Simulation summary

| Formula | Symmetry | Method | Result |
|---|---|---|---|
| FeF3 | P6/mmm | r²SCAN | stabilisation energy of non-collinear magnetic order with respect to the lowest-energy collinear order 11.6 meV per magnetic atom; energy lowering due to spin noncollinearity with the structure frozen 12.8 meV per magnetic atom; noncoplanar stabilization energy relative to the most stable coplanar or collinear spin configuration 0.0 meV per magnetic atom; energy gain of the lowest magnetic state found (collinear or noncollinear) over the trial's own order 11.6 meV per magnetic atom; relative spin angle θ for the closest neighbors that are not collinear 120 °; resultant moment per magnetic site with spin orientations relaxed 0.00 μ_B |
| Fe7Al27N34 | #21 | r²SCAN | stabilisation energy of non-collinear magnetic order with respect to the lowest-energy collinear order 47.5 meV per magnetic atom; energy lowering due to spin noncollinearity with the structure frozen 64.0 meV per magnetic atom; noncoplanar stabilization energy relative to the most stable coplanar or collinear spin configuration 0.0 meV per magnetic atom; energy gain of the lowest magnetic state found (collinear or noncollinear) over the trial's own order 47.5 meV per magnetic atom; relative spin angle θ for the closest neighbors that are not collinear 116 °; resultant moment per magnetic site with spin orientations relaxed 0.23 μ_B |
| Sr8Ti5Re3O24 | #221 | r2SCAN+U | stabilisation energy of non-collinear magnetic order with respect to the lowest-energy collinear order 22.1 meV per magnetic atom; energy lowering due to spin noncollinearity with the structure frozen 23.4 meV per magnetic atom; noncoplanar stabilization energy relative to the most stable coplanar or collinear spin configuration 0.0 meV per magnetic atom; energy gain of the lowest magnetic state found (collinear or noncollinear) over the trial's own order 41.0 meV per magnetic atom; relative spin angle θ for the closest neighbors that are not collinear 120 °; resultant moment per magnetic site with spin orientations relaxed 0.00 μ_B |
| Sm2MoMn3Ge4 | #115 | r²SCAN | stabilisation energy of non-collinear magnetic order with respect to the lowest-energy collinear order 25.5 meV per magnetic atom; energy lowering due to spin noncollinearity with the structure frozen 19.7 meV per magnetic atom; noncoplanar stabilization energy relative to the most stable coplanar or collinear spin configuration 0.0 meV per magnetic atom; energy gain of the lowest magnetic state found (collinear or noncollinear) over the trial's own order 25.5 meV per magnetic atom; relative spin angle θ for the closest neighbors that are not collinear 99 °; stabilization energy of the lowest collinear or noncollinear state relative to the ferromagnet 115 meV per magnetic atom |
| YCu3InTc3O12 | #148 | r2SCAN+U | stabilisation energy of non-collinear magnetic order with respect to the lowest-energy collinear order 3.7 meV per magnetic atom; energy lowering due to spin noncollinearity with the structure frozen 2.3 meV per magnetic atom; noncoplanar stabilization energy relative to the most stable coplanar or collinear spin configuration 0.0 meV per magnetic atom; energy gain of the lowest magnetic state found (collinear or noncollinear) over the trial's own order 3.7 meV per magnetic atom; relative spin angle θ for the closest neighbors that are not collinear 139 °; resultant moment per magnetic site with spin orientations relaxed 0.62 μ_B |
| Bi4Fe2O9 | #5 | r2SCAN+rVV10 | stabilisation energy of non-collinear magnetic order with respect to the lowest-energy collinear order 6.1 meV per magnetic atom; energy lowering due to spin noncollinearity with the structure frozen 6.2 meV per magnetic atom; noncoplanar stabilization energy relative to the most stable coplanar or collinear spin configuration 0.0 meV per magnetic atom; energy gain of the lowest magnetic state found (collinear or noncollinear) over the trial's own order 6.1 meV per magnetic atom; relative spin angle θ for the closest neighbors that are not collinear 147 °; resultant moment per magnetic site with spin orientations relaxed 0.00 μ_B |
| WFe2CoP2 | Pmn21 | r²SCAN | stabilisation energy of non-collinear magnetic order with respect to the lowest-energy collinear order 0.0 meV per magnetic atom; energy lowering due to spin noncollinearity with the structure frozen 0.0 meV per magnetic atom; noncoplanar stabilization energy relative to the most stable coplanar or collinear spin configuration 0.0 meV per magnetic atom; energy gain of the lowest magnetic state found (collinear or noncollinear) over the trial's own order 0.0 meV per magnetic atom; resultant moment per magnetic site with spin orientations relaxed 1.60 μ_B; magnetisation with non-collinear order allowed 0.80 T |
| Mn4OsIr2Ga | I-4m2 | r²SCAN | stabilisation energy of non-collinear magnetic order with respect to the lowest-energy collinear order 38.0 meV per magnetic atom; energy lowering due to spin noncollinearity with the structure frozen 36.9 meV per magnetic atom; noncoplanar stabilization energy relative to the most stable coplanar or collinear spin configuration 0.0 meV per magnetic atom; energy gain of the lowest magnetic state found (collinear or noncollinear) over the trial's own order 38.0 meV per magnetic atom; relative spin angle θ for the closest neighbors that are not collinear 100 °; resultant moment per magnetic site with spin orientations relaxed 0.00 μ_B |
| Mn3Ir9B4 | #160 | r²SCAN | stabilisation energy of non-collinear magnetic order with respect to the lowest-energy collinear order 20.6 meV per magnetic atom; energy lowering due to spin noncollinearity with the structure frozen 21.7 meV per magnetic atom; noncoplanar stabilization energy relative to the most stable coplanar or collinear spin configuration 0.0 meV per magnetic atom; energy gain of the lowest magnetic state found (collinear or noncollinear) over the trial's own order 20.6 meV per magnetic atom; relative spin angle θ for the closest neighbors that are not collinear 120 °; resultant moment per magnetic site with spin orientations relaxed 0.00 μ_B |